Computed values

Within harmonic transition-state theory on rev-vdW-DF2, the elementary step CH3C(CH2)(CH3)NH2* + * → CH3C(CH)(CH3)NH2* + H* on Mo(110) (remark: this method missed its lab check on barriers) is found to have a log10 k_fwd (s⁻¹) at 200 °C of 9.7, a log10 k_fwd (s⁻¹) at 300 °C of 10.3, a log10 k_fwd (s⁻¹) at 400 °C of 10.7 and a log10 kb (s⁻¹ per site, unit coverages) at 300 °C of 3.6. the reaction CHCHCCHO* + O* → CHCHCCO* + OH* on Ir(111) was studied in harmonic transition-state theory on RPBE//rev-vdW-DF2, where its log10 of the forward rate constant in site⁻¹ s⁻¹ at 200 °C and unit coverages equals -6.3, its log10 of the forward rate constant in site⁻¹ s⁻¹ at 300 °C and unit coverages equals -2.9, its log10 of the forward rate constant in site⁻¹ s⁻¹ at 400 °C and unit coverages equals -0.5 and its log10 kb (s⁻¹ per site, unit coverages) at 300 °C equals -4.1. N2(a) → 2 N(a) over Cu(111) was studied in harmonic transition-state theory on optB88-vdW//rev-vdW-DF2 (remark: the same calculation in rev-vdW-DF2 missed its lab check on barriers), where its log10 k_fwd (s⁻¹) at 200 °C equals -31.7, its log10 k_fwd (s⁻¹) at 300 °C equals -24.6, its log10 k_fwd (s⁻¹) at 400 °C equals -19.6, its log10 kb (s⁻¹ per site, unit coverages) at 300 °C equals 3.3 and its log₁₀ of the surface reaction probability per collision from the gas phase at 300 °C equals -36.7. Within harmonic transition-state theory on r2SCAN+rVV10//rev-vdW-DF2, the reaction O2* → 2 O* on Si-terminated Mo5Si3(110) (remark: the same calculation in rev-vdW-DF2 missed its lab check on barriers; it probably has a faster way to split) is found to have a log10 k_fwd (s⁻¹) at 200 °C of 12.4, a log10 k_fwd (s⁻¹) at 300 °C of 12.5, a log10 k_fwd (s⁻¹) at 400 °C of 12.7, a log10 kb (s⁻¹ per site, unit coverages) at 300 °C of -27.5 and a log₁₀ of the surface reaction probability per collision from the gas phase at 300 °C of 0.0. H abstraction from adsorbed cyclo[CCH2CHCHCHCHCHCH] giving adsorbed cyclo[CCHCHCHCHCHCHCH] and adsorbed H on Al-terminated θ-CuAl2(001) was studied in harmonic transition-state theory on r2SCAN+rVV10//rev-vdW-DF2 (remark: the same calculation in rev-vdW-DF2 missed its lab check on barriers), where its log10 k_fwd (s⁻¹) at 200 °C equals 2.8, its log10 k_fwd (s⁻¹) at 300 °C equals 4.7, its log10 k_fwd (s⁻¹) at 400 °C equals 6.1 and its log10 kb (s⁻¹ per site, unit coverages) at 300 °C equals 6.2. SiHF2* → SiHF* + F* on the Si-terminated (10-11) surface of hexagonal MoSi2 was studied in harmonic transition-state theory on r2SCAN+rVV10//rev-vdW-DF2 (remark: the same calculation in rev-vdW-DF2 missed its lab check on barriers; the surface itself rearranges; a pose with a barely broken bond is lower), where its log10 k_fwd (s⁻¹) at 200 °C equals 11.2, its log10 k_fwd (s⁻¹) at 300 °C equals 11.5 and its log10 k_fwd (s⁻¹) at 400 °C equals 11.7. Al–F bond cleavage in Al(CH3CH(CH2)CH3)2F* to give Al(CH3CH(CH2)CH3)2* and F* on the Al-terminated (110) surface of Al3Ta was studied in harmonic transition-state theory on rev-vdW-DF2 (remark: this method missed its lab check on barriers), where its log10 k_fwd (s⁻¹) at 200 °C equals 6.9, its log10 k_fwd (s⁻¹) at 300 °C equals 8.1, its log10 k_fwd (s⁻¹) at 400 °C equals 8.9, its log10 kb (s⁻¹ per site, unit coverages) at 300 °C equals 12.9 and its log₁₀ of the surface reaction probability per collision from the gas phase at 300 °C equals 0.0. the decomposition of adsorbed SiCl2OC(CH3)(CHC(CH3)(O)) to adsorbed acetylacetonate and adsorbed SiCl2 on the silicon-terminated (111) surface of CoSi2 (acac: acetylacetonate) was studied in harmonic transition-state theory on r2SCAN+rVV10//rev-vdW-DF2 (remark: the same calculation in rev-vdW-DF2 missed its lab check on barriers), where its log10 k_fwd (s⁻¹) at 200 °C equals 6.0, its log10 k_fwd (s⁻¹) at 300 °C equals 7.5, its log10 k_fwd (s⁻¹) at 400 °C equals 8.6 and its log10 kb (s⁻¹ per site, unit coverages) at 300 °C equals 10.4. Within harmonic transition-state theory on optB88-vdW//rev-vdW-DF2, the reaction PH2* → PH* + H* on Rh(111) (remark: the same calculation in rev-vdW-DF2 missed its lab check on barriers; the saddle is mainly another motion than the bond's breaking) is found to have a log10 k_fwd (s⁻¹) at 200 °C of 11.8, a log10 k_fwd (s⁻¹) at 300 °C of 12.0, a log10 k_fwd (s⁻¹) at 400 °C of 12.1 and a log10 kb (s⁻¹ per site, unit coverages) at 300 °C of 6.6. the elementary step CH2C(CH2)CHO* + * → CH2C(CH2)CO* + H* on Ru(10-11) was studied in harmonic transition-state theory on optB88-vdW//rev-vdW-DF2 (remark: the same calculation in rev-vdW-DF2 missed its lab check on barriers), where its log10 k_fwd (s⁻¹) at 200 °C equals 8.3, its log10 k_fwd (s⁻¹) at 300 °C equals 9.2, its log10 k_fwd (s⁻¹) at 400 °C equals 9.8 and its log10 kb (s⁻¹ per site, unit coverages) at 300 °C equals 7.4. Within harmonic transition-state theory on rev-vdW-DF2, H elimination from adsorbed cyclo[CH2CH2CH2CH2CH2] to adsorbed cyclo[CH2CH2CH2CH2CH] plus adsorbed H on the Si-terminated TaSi2(10-12) surface (remark: this method missed its lab check on barriers; the barrier may be too low, as DFT didn't follow the whole path) is found to have a log10 k_fwd (s⁻¹) at 200 °C of 0.3, a log10 k_fwd (s⁻¹) at 300 °C of 2.3, a log10 k_fwd (s⁻¹) at 400 °C of 3.7, a log10 kb (s⁻¹ per site, unit coverages) at 300 °C of 1.3 and a log₁₀ of the surface reaction probability per collision from the gas phase at 300 °C of -9.8. the reaction NH2N* → NHN* + H* on Hf/N-terminated HfN(100) was studied in harmonic transition-state theory on rev-vdW-DF2 (remark: this method missed its lab check on barriers; the program warned about an electronic state), where its log10 k_fwd (s⁻¹) at 200 °C equals 7.3, its log10 k_fwd (s⁻¹) at 300 °C equals 8.3, its log10 k_fwd (s⁻¹) at 400 °C equals 9.1 and its log10 kb (s⁻¹ per site, unit coverages) at 300 °C equals 1.8. the reaction Ti(HN(CH3)2)(N(CH3)2)2Cp(NH)* → Ti(N(CH3)2)2Cp(NH)* + HN(CH3)2* on N/Ti-terminated TiN(100) was studied in harmonic transition-state theory on r2SCAN+rVV10//rev-vdW-DF2 (remark: the same calculation in rev-vdW-DF2 missed its lab check on barriers; the barrier may be far too high, as the path may not begin at the reactant's lowest pose), where its log10 k_fwd (s⁻¹) at 200 °C equals -1.7, its log10 k_fwd (s⁻¹) at 300 °C equals 1.2, its log10 k_fwd (s⁻¹) at 400 °C equals 3.1 and its log10 kb (s⁻¹ per site, unit coverages) at 300 °C equals -4.6. Ir(PF3)* dissociation into Ir* and PF3* on Si-terminated IrSi(011) (b < a < c setting) was studied in harmonic transition-state theory on rev-vdW-DF2 (remark: this method missed its lab check on barriers), where its log10 k_fwd (s⁻¹) at 200 °C equals -6.7, its log10 k_fwd (s⁻¹) at 300 °C equals -3.4, its log10 k_fwd (s⁻¹) at 400 °C equals -1.0 and its log10 kb (s⁻¹ per site, unit coverages) at 300 °C equals 4.6. Within harmonic transition-state theory on RPBE//rev-vdW-DF2, the reaction Ti(N(CH3)2)2* → Ti(CH3NCH2)(N(CH3)2)* + H* on Si/Ti-terminated C54-TiSi2(131) (axes a < b < c) is found to have a log10 k_fwd (s⁻¹) at 200 °C of 6.2, a log10 k_fwd (s⁻¹) at 300 °C of 7.2, a log10 k_fwd (s⁻¹) at 400 °C of 7.9 and a log10 kb (s⁻¹ per site, unit coverages) at 300 °C of 7.9. Within harmonic transition-state theory on optB88-vdW//rev-vdW-DF2, the reaction MoI4* + Si* → MoI3* + SiI* on Si-terminated Mo3Si(110) (remark: the same calculation in rev-vdW-DF2 missed its lab check on barriers; only an estimate, as no saddle converged) is found to have a log10 of the forward rate constant in site⁻¹ s⁻¹ at 200 °C and unit coverages of 8.1, a log10 of the forward rate constant in site⁻¹ s⁻¹ at 300 °C and unit coverages of 8.9, a log10 of the forward rate constant in site⁻¹ s⁻¹ at 400 °C and unit coverages of 9.5 and a log10 kb (s⁻¹ per site, unit coverages) at 300 °C of 4.6.